Simulation summary

formula, method, remark, hopping rate per path in the easiest direction at 25 °C [s⁻¹], hopping rate per path in the easiest direction at 100 °C [s⁻¹], hopping rate per path in the easiest direction at 250 °C [s⁻¹], hopping rate per path in the easiest direction at 400 °C [s⁻¹]
a single C adatom on Ta(100), transition-state theory on PBEsol with r2SCAN+rVV10's prefactor, the same calculation in r2SCAN+rVV10 missed its lab check on barriers, 1.4e-21, 9.2e-15, 5.4e-07, 0.011
a single Al adatom on Al(111) with Zr in a quarter of its top layer, transition-state theory on RPBE with r2SCAN+rVV10's prefactor, not checked against measurements; the added element's arrangement is assumed, 2.6e+09, 1.2e+10, 6.6e+10, 1.7e+11
Cu adatom on Pt(100), transition-state theory on PBEsol with r2SCAN+rVV10's prefactor, the same calculation in r2SCAN+rVV10 missed its lab check on barriers, 0.015, 12, 24000, 1.6e+06
"Co/Cu(110) (single adatom, 3% biaxial tensile strain)", transition-state theory on RPBE with r2SCAN+rVV10's prefactor, "not checked against measurements; the adatom is metastable, as it's lower once it enters or rearranges the surface", 4.3e+07, 3.8e+08, 4.7e+09, 1.9e+10
F adatom on Mo(100), transition-state theory on PBEsol, the same calculation in r2SCAN+rVV10 missed its lab check on barriers; a lower route may have been missed, 1.9e+09, 1e+10, 6.5e+10, 1.9e+11